compound, system, functional, Sc IAO atomic charge [e], intrinsic atomic orbital charge on the ethylenediaminetetraacetate ligand [e], net IAO charge on the coordinated water molecule [e], IAO partial charge of the most positively charged hydrogen atom [e]
[Sc(C10H12N2O8)(H2O)]⁻ anion in water, "distorted pentagonal bipyramidal, singlet, ligand bound by 2 amine N and 4 carboxyl O; ligand, in any protonation state: ethylenediaminetetraacetate", ωB97M-V/SMD//B3LYP-D4 with no outer waters, 1.30, -2.49, 0.19, 0.434